## HfAgZn, thin (11-20)-oriented layer, about 9 Å thick, with Mg for the outermost Ag
DFT-PBEsol results
average nearest-neighbor distance: 2.719 Å
height difference Δz between the highest and lowest atoms: 7.684 Å
shortest interatomic distance between a substituted site and the remainder of the film: 2.716 Å

## Cs3TaO4 (I-42m, no. 121), (100) facet, 6.1 Å film
DFT-HSE06 results
average nearest-neighbor distance: 2.261 Å
separation of the film's two opposite outermost atomic planes: 5.532 Å
shortest interatomic distance: 1.849 Å

## MgY5Sc4 (P4/mmm, no. 123), (110) facet, 9.7 Å film
DFT-PBEsol results
average nearest-neighbor distance: 3.203 Å
separation of the film's two opposite outermost atomic planes: 7.294 Å
shortest interatomic distance: 3.144 Å

## disodium cyanamide (C2/m, no. 12), (100) facet, 11.8 Å film
DFT-HSE06 results
average nearest-neighbor distance: 1.699 Å
separation of the film's two opposite outermost atomic planes: 11.05 Å
shortest interatomic distance: 1.226 Å

## Fr2WOCl5 (I4mm, no. 107), (100) facet, 3.6 Å film
DFT-r2SCAN results
average nearest-neighbor distance: 2.509 Å
separation of the film's two opposite outermost atomic planes: 3.385 Å
shortest interatomic distance: 1.702 Å

## B2 ScAg (Pm-3m), (110) surface, 12.0 Å film
DFT-r2SCAN results
average nearest-neighbor distance: 2.892 Å
separation of the film's two opposite outermost atomic planes: 9.668 Å
shortest interatomic distance: 2.833 Å

## TaPd5Al4 (P4/mmm), (110) surface, 4.2 Å film
DFT-r2SCAN results
average nearest-neighbor distance: 2.551 Å
separation of the film's two opposite outermost atomic planes: 2.143 Å
shortest interatomic distance: 2.497 Å

## Au2Al (I41/amd), (001) surface, 5.7 Å film
DFT-r2SCAN results
average nearest-neighbor distance: 2.657 Å
separation of the film's two opposite outermost atomic planes: 3.202 Å
shortest interatomic distance: 2.657 Å

## MgRhPdZn (F-43m, no. 216), (110) facet, 6.4 Å film
DFT-r2SCAN results
average nearest-neighbor distance: 2.587 Å
separation of the film's two opposite outermost atomic planes: 4.637 Å
shortest interatomic distance: 2.534 Å

## HgPtCl6 (C2/m, no. 12), two-dimensional (2D) nanosheet, 1 layer
HSE06+D3 results
average nearest-neighbor distance: 2.351 Å
height difference Δz between the highest and lowest atoms: 3.255 Å
length of lattice vector a: 7.360 Å
lattice parameter b: 10.41 Å

## TlCdFBr2 (P21/m), sheet, 2 layers
r2SCAN+rVV10 results
average nearest-neighbor distance: 2.518 Å
height difference Δz between the highest and lowest atoms: 11.59 Å
mean layer spacing: 7.166 Å

## SrPd2InSn, thin (100)-oriented layer, about 9 Å thick (on the ordered crystal's own axes), with Ge for the outermost Sn
DFT-PBEsol results
average nearest-neighbor distance: 2.669 Å
height difference Δz between the highest and lowest atoms: 7.211 Å
shortest interatomic distance between a substituted site and the remainder of the film: 2.438 Å